First-principles data

rhombohedral KAg2PCl6 [R3], +3% biaxial strain in the (0001) plane
functional: r2SCAN
computed min. direct gap: 2.946 eV

triclinic Ga4TeSeS2 [P1]
functional: PBEsol0
computed min. direct gap: 2.475 eV